DFT results

According to r2SCAN, orthorhombic PdTl (Pmmm, no. 47) (spin polarization neglected) has a crystallographic density Dx of 11.85 g/cm³ and a DOS at the Fermi level of 0.43 per eV per atom.

At the r2SCAN level, YCd2 (I4/mmm) shows a crystallographic density Dx of 7.22 g/cm³, an E_hull (compound itself excluded from the hull) of 108 meV/atom, a cohesive energy of the solid of 2.36 eV per atom and a DOS at the Fermi level of 0.60 per eV per atom.

At the r²SCAN+D4 level, rhombohedral Bi₂GeTe₄ (R3̄m, no. 166) shows a crystallographic density Dx of 7.24 g/cm³ and an E_hull (compound itself excluded from the hull) of 14 meV/atom. Experiment gives it a density of 7.512 g/cm³ (trigonal, calculated from X-ray cell).

According to r2SCAN, BaY3H6 (P-3m1) has a crystallographic density Dx of 4.44 g/cm³ and a cohesive energy of the solid of 3.49 eV per atom.

According to r2SCAN, Lu2BC2 (I4/mmm) has a crystallographic density Dx of 9.66 g/cm³, an E_hull (compound itself excluded from the hull) of 9 meV/atom, a cohesive energy of the solid of 6.65 eV per atom and a DOS at the Fermi level of 0.36 per eV per atom.

According to PBE, tetragonal Cu₂La₂Pu (P4/mbm, no. 127) has a crystallographic density Dx of 8.41 g/cm³, an E_hull (compound itself excluded from the hull) of 90 meV/atom, a cohesive energy of the solid of 3.83 eV per atom and a DOS at the Fermi level of 1.56 per eV per atom.

At the r2SCAN level, Heusler MgPd₂Sb shows a crystallographic density Dx of 8.72 g/cm³, an E_hull (compound itself excluded from the hull) of 31 meV/atom, a cohesive energy of the solid of 3.71 eV per atom and a DOS at the Fermi level of 0.30 per eV per atom.

At the PBE level, tetragonal TaTe₂Zr₂ (I4/mmm, no. 139) shows a crystallographic density Dx of 8.12 g/cm³, an E_hull (compound itself excluded from the hull) of 111 meV/atom, a cohesive energy of the solid of 5.69 eV per atom and a DOS at the Fermi level of 0.47 per eV per atom.